Simulation summary

[DFT-HSE06] Sr3(AsO4)2 (strontium arsenate) (space group #166): calculated band gap = 6.2 eV
[DFT-HSE06] hydrophilite (calcium chloride): calculated band gap = 7.0 eV [measured: band gap = 10.5 eV (single crystal, XPS and quantum yield)]
[DFT-HSE06] SnGa2Te (space group #122): calculated band gap = 0.6 eV
[DFT-HSE06] SnGaLiSe4 (space group #82): calculated band gap = 2.3 eV
[DFT-HSE06] Mg2TeSe (space group R3m): calculated band gap = 2.6 eV
[r2SCANh] CaSbO2I (space group #63): calculated band gap = 3.6 eV
[DFT-r2SCAN] monoclinic indium vanadate (space group #12): calculated band gap = 3.3 eV
[DFT-HSE06] kieserite (MgSO4·H2O): calculated band gap = 7.8 eV
[DFT-HSE06] Ag2CdSiTe4 (space group I-42m): calculated band gap = 1.1 eV
[DFT-HSE06] TcCu2I6 (space group #14): calculated band gap = 1.6 eV
[GW (G0W0 from r2SCAN)] CaAs2O6 (space group P-31m): calculated band gap = 6.7 eV
[DFT-HSE06] MgLi2Si (space group #215): calculated band gap = 0.5 eV